Q: What does r2SCAN give for BaAgCuS2 (space group P3m1)?
A: The density ρ is 5.53 g/cm3 and the atomization energy per atom is 3.93 eV atom⁻¹.

Task: estimate the r2SCAN result for magnesium tin nitride (space group Pna2_1, #33).
Answer: largest principal effective mass of holes 2.96 m_0, VB1–VB2 splitting at the VBM 0.10 eV, smallest splitting between the lowest and next conduction bands near the conduction band minimum 2.45 eV and closest approach in energy of the top valence band to the next lower band around the VBM 0.02 eV

Task: estimate the r2SCAN+rVV10 result for Zn4SbPI2 (space group R3m, #160).
Answer: density ρ 5.29 g/cm3, energy relative to competing phases 228 meV atom⁻¹, atomization energy per atom 2.12 eV atom⁻¹ and Fermi-level density of states 0.23 per eV per atom

Q: What does r2SCAN give for Al2Zn2La (space group I4/mmm, #139)?
A: The ωp,min over all directions is 3.78 eV, the max. eigenvalue of the ωp tensor is 5.17 eV, the root-mean-square Fermi speed ⟨v_F²⟩^(1/2) is 7.57 10⁵ m/s, the resistivity scaling figure of merit ρ0 × λ is 17.6 10⁻¹⁶ Ω m², the ρλ figure of merit along the optimum axis is 15.8 10⁻¹⁶ Ω m² and the resistivity times electron mean free path along the axis where the product is largest is 22.7 10⁻¹⁶ Ω m².

Q: What does r2SCAN+rVV10 give for Zn3PI3 (space group Pm, #6)?
A: The lowest zone-centre optical mode frequency is 39 cm⁻¹, the wavenumber of the highest vibrational mode at the Brillouin zone center with TO–LO splitting is 399 cm⁻¹ and the mean wavenumber of the polar vibrational modes is 88 cm⁻¹.

Q: What does HSE06 give for potassium metastannate (space group Pnma, #62)?
A: The computed energy band gap is 3.94 eV.

Task: estimate the r2SCAN result for barium metaniobate (space group R3m, #160).
Answer: static εr 61.0
Experiment gives BaNb2O6 (orthorhombic) a static permittivity of 30 (ceramic, at microwave frequency).

Task: estimate the r2SCAN result for AgCuPd2H2 (space group Cmmm, #65).
Answer: density ρ 9.97 g/cm3, energy relative to competing phases 36 meV atom⁻¹, atomization energy per atom 3.33 eV atom⁻¹ and Fermi-level density of states 0.16 per eV per atom